Simulation summary

| compound | symmetry | case | theory | remark | result |
|---|---|---|---|---|---|
| tetragonal Cs2TiBr5I | I4mm, #107 | (100) surface, 11.5 Å film | HSE | - | calculated direct band gap 2.432 eV |
| tetragonal Ti4VIr3 | I4/mmm, #139 | (100) surface, 4.3 Å film | GGA-PBEsol | - | electron spin polarization in an energy window around EF -3.35 %; largest on-site spin moment 1.933 μ_B |
| Heusler Rh2CuSn | - | (110) surface, 8.7 Å film | r²SCAN | - | electron work function 4.71 eV |
| hexagonal MgGa | P-6m2, #187 | - | HSE | - | electronic DOS in a window of about ±0.4 eV centered on the Fermi energy 0.309 states/eV per atom |
| orthorhombic CaZnIn2N2 | Imma, #74 | - | r²SCAN | doubtful: the cell and its end members may not have kept one structure | energy relative to the composition-weighted average of CaInN and ZnInN in their P4/nmm forms 90.65 meV/atom |
| tetragonal Co2ZrSi2 | I4/mmm, #139 | Ge atom occupying a Co lattice site, 1 in 10 | r²SCAN | - | a-axis length 3.719 angstrom; lattice constant c 9.756 angstrom; mean dopant–neighbour distance over the 4 closest atoms 2.397 angstrom; lattice volume change on a per-atom basis 1.606 % |
| orthorhombic Al7P3As3Sb | Imm2, #44 | neutral Al vacancy (site 3 of 7), 28-atom cell | HSE | - | calculated maximum gap around the Fermi energy 1.084 eV; calculated highest occupied to lowest unoccupied eigenvalue gap 0.000 eV |
| cubic SrCaSi | F-43m, #216 | (110) surface, 12.9 Å film | MS-PBEl | doubtful: it includes the strain energy of another functional's geometry | surface energy γ 0.64 J m-2 |
| triclinic iron(III) chloride (FeCl3) | P1, #1 | Mn atom occupying a Fe lattice site (site 1 of 2), 1 in 8 | rVV10 | - | total spin magnetic moment of the cell 1 μ_B; largest on-site spin moment 3.585 μ_B |
| tetragonal Ba2ZrSnO6 | P4/mmm, #123 | neutral Ba vacancy, 30-atom cell, from the pure elements | r2SCAN+D3(BJ)-ATM | doubtful: it includes the strain energy of another functional's geometry | E_f 10.15 eV |
| tetragonal Ag2ZnCl4 | I-4, #82 | - | PBEsol+D3 | doubtful: it includes the strain energy of another functional's geometry | E_f -0.75 eV atom⁻¹ |
| trigonal Hf3S4Se2 | P31m, #157 | isolated sheet, 2 layers | r2SCAN+D3(BJ) | doubtful | electron affinity χ 5.01 eV |
| triclinic TiRhPtCu | P-1, #2 | - | r²SCAN | - | bulk modulus K 225 GPa |
| trigonal ZnIr2Sn2 | P-3m1, #164 | neutral C interstitial, 30-atom cell, from the pure elements | GGA-PBEsol | doubtful | E_f 2.58 eV |
| delafossite AgInO2 | R-3m | Y substituting for Ag, 1 in 16 | MACE-MPA-0 (machine-learned potential) | - | substitutional energy -3.96 eV |
| Ga2STe2 | Cm | - | HSE | - | calculated E_gap 2.42 eV |
| rhombohedral CoPt3Cu3 | R3m, #160 | (11-20) surface, 6.6 Å film | MACE-MPA-0 (machine-learned potential) | - | surface energy γ 1.76 J m-2 |
| hexagonal diindium selenide (In2Se) | P63/mmc, #194 | (0001) surface, 22.5 Å film | HSEsol+SOC | doubtful: it includes the strain energy of another functional's geometry | surface energy γ 0.26 J m-2 |
| tetragonal V2CoPd | P4/mmm, #123 | (110) surface, 3.7 Å film | r²SCAN | - | electron work function 4.47 eV |
| hexagonal Zr5CuSb3 | P63/mcm, #193 | neutral Cu vacancy, 36-atom cell | GGA-PBEsol | - | electronic DOS in a window of about ±0.4 eV centered on the Fermi energy 0.641 states/eV per atom |
| tetragonal Ca2Pt4ZnSi3 | P-4m2, #115 | neutral antisite Ca on the Zn sublattice, 40-atom cell, from the pure elements | r²SCAN | - | E_f 0.60 eV |
| tetragonal V2MoAu | P4/nmm, #129 | - | HSE03 | - | calculated E_gap 0.00 eV |
| cubic ordered Rb0.5K0.5Cl | Fm-3m, #225 | (110) surface, 8.1 Å film | HSE | - | ionization potential 6.36 eV |
| NpS2 | P4/nmm | (001) surface, 22.4 Å film | HSE | doubtful: it includes the strain energy of another functional's geometry | surface energy γ 0.13 J m-2 |
| tetragonal Hf4IrAu | P4/mmm, #123 | (110) surface, 6.8 Å film | r²SCAN | - | average nearest-neighbor distance ⟨dNN⟩ 2.794 angstrom; slab thickness between the outermost nuclei 4.557 angstrom; smallest interatomic separation 2.705 angstrom |
| wolframite indium orthotantalate | - | La atom occupying a Ta lattice site, 1 in 4 | GAM | - | calculated maximum gap around the Fermi energy 3.393 eV; calculated highest occupied to lowest unoccupied eigenvalue gap 0.000 eV |
| Mg2Au4CuSn | R-3m | neutral Au vacancy (14-fold site), 32-atom cell | r²SCAN | - | electronic DOS in a window of about ±0.4 eV centered on the Fermi energy 0.278 states/eV per atom |
| tetragonal ScZr4N4 | I4/m, #87 | (001) surface, 6.8 Å film | r²SCAN | - | average nearest-neighbor distance ⟨dNN⟩ 2.199 angstrom; slab thickness between the outermost nuclei 4.729 angstrom; smallest interatomic separation 2.169 angstrom |
| monoclinic AlInB4SbAs5 | Cm, #8 | - | HSE | - | calculated E_gap 0.00 eV |
| tetragonal Cs2MoOF5 | I4mm, #107 | (100) surface, 6.4 Å film | r²SCAN | - | calculated E_gap 1.73 eV |
| tetragonal MgCd5Te6 | P-4m2, #115 | Sb atom occupying a Te lattice site (site 1 of 3), 1 in 12 | optB88-vdW | doubtful | total spin magnetic moment of the cell 0.332 μ_B; largest on-site spin moment 0.072 μ_B |
| Ti2W2C3 | C2/m | - | r²SCAN | - | smallest interatomic separation 2.096 angstrom |